marshite (copper monoiodide), -1% biaxial strain parallel to (111) by PBE -> conduction-band effective mass 0.15 m_0; vs measured: unstrained CuI (F-43m): electron mass 0.33 m_e
Cd3Hg3S5Se (Cm) by mBJ -> conduction-band effective mass 0.16 m_0
Mo2S3Se (P3m1), -3% biaxial strain parallel to (0001) by GFN1-xTB (tight binding) (remark: doubtful: it relaxed to a cell whose proportions differ from the given one's by over 8%) -> conduction-band effective mass 0.95 m_0
MoWS2Se2 (P-6m2), +1.5% biaxial strain parallel to (0001) by LDA -> conduction-band effective mass 0.36 m_0